Al2Pd9Sc (space group P4/mmm, #123) was studied in r2SCAN meta-GGA, where its maximum ρλ over the transport axes equals 17.3 ×10⁻¹⁶ Ω m². Within r2SCAN meta-GGA, Rh9Y3B2As (space group P-3m1, #164) is found to have a maximum ρλ over the transport axes of 27.1 ×10⁻¹⁶ Ω m². Within r2SCAN meta-GGA, Zr3Eu5S12 (space group P-62m, #189) is found to have a maximum ρλ over the transport axes of 216 ×10⁻¹⁶ Ω m² and a current spin polarization of 100 %. Within r2SCAN meta-GGA, Sn3Pd4ScBa2 (space group P-4m2, #115) is found to have a maximum ρλ over the transport axes of 70.5 ×10⁻¹⁶ Ω m². Within r2SCAN meta-GGA, Al8Cu4Ca (space group I4/mmm, #139) is found to have a maximum ρλ over the transport axes of 20.2 ×10⁻¹⁶ Ω m². Within r2SCAN meta-GGA, Ca2YMgO (space group P4/mmm) is found to have a maximum ρλ over the transport axes of 41.0 ×10⁻¹⁶ Ω m². Within r2SCAN meta-GGA, Zr2NbC2 (space group C2/m) is found to have a maximum ρλ over the transport axes of 20.2 ×10⁻¹⁶ Ω m². C14 Os2Ce (space group P63/mmc, #194) was studied in r2SCAN meta-GGA, where its maximum ρλ over the transport axes equals 15.8 ×10⁻¹⁶ Ω m². In5Pd (space group Pmma, #51) was studied in r2SCAN meta-GGA, where its maximum ρλ over the transport axes equals 20.7 ×10⁻¹⁶ Ω m². Ga2Pd8B (space group C2/m, #12) was studied in r2SCAN meta-GGA, where its maximum ρλ over the transport axes equals 15.4 ×10⁻¹⁶ Ω m². Ga2PtBa8 (space group C2/m, #12) was studied in r²SCAN+rVV10, where its maximum ρλ over the transport axes equals 147 ×10⁻¹⁶ Ω m² and its current spin polarization equals 5 %. niobium triselenide (space group P21/m, #11) was studied in r²SCAN+rVV10, where its maximum ρλ over the transport axes equals 94.5 ×10⁻¹⁶ Ω m². ZrTaAl2 (space group Pnma) was studied in r2SCAN meta-GGA, where its maximum ρλ over the transport axes equals 35.9 ×10⁻¹⁶ Ω m². Ga2InSc2 (space group P4/mbm, #127) was studied in r2SCAN meta-GGA, where its maximum ρλ over the transport axes equals 18.8 ×10⁻¹⁶ Ω m². Zn2Ag9Sc3 (space group Immm, #71) was studied in r2SCAN meta-GGA, where its maximum ρλ over the transport axes equals 17.4 ×10⁻¹⁶ Ω m². ZnAu7Ba2 (space group P-4m2, #115) was studied in r2SCAN meta-GGA, where its maximum ρλ over the transport axes equals 32.7 ×10⁻¹⁶ Ω m². PdAl2 (space group Pnma) was studied in r2SCAN meta-GGA, where its maximum ρλ over the transport axes equals 27.2 ×10⁻¹⁶ Ω m². Within r2SCAN meta-GGA, In2PdLa2 (space group C2/m, #12) is found to have a maximum ρλ over the transport axes of 58.0 ×10⁻¹⁶ Ω m². Sn3Ga3La2 (space group Pmmm, #47) was studied in r2SCAN meta-GGA, where its maximum ρλ over the transport axes equals 19.3 ×10⁻¹⁶ Ω m². Within r2SCAN meta-GGA, Mg6Y5La (space group Cmmm, #65) is found to have a maximum ρλ over the transport axes of 24.1 ×10⁻¹⁶ Ω m² and a current spin polarization of 1 %. Pt3RhLa2As4 (space group P-4m2, #115) was studied in r2SCAN meta-GGA, where its maximum ρλ over the transport axes equals 45.6 ×10⁻¹⁶ Ω m². Sn4AsSe3 (space group I4/mmm) was studied in r²SCAN+rVV10, where its maximum ρλ over the transport axes equals 38.5 ×10⁻¹⁶ Ω m². Within r2SCAN meta-GGA, Li8HgAl2 (space group R-3m) is found to have a maximum ρλ over the transport axes of 13.7 ×10⁻¹⁶ Ω m². BiIn6Mg5 (space group Immm, #71) was studied in r2SCAN meta-GGA, where its maximum ρλ over the transport axes equals 14.4 ×10⁻¹⁶ Ω m².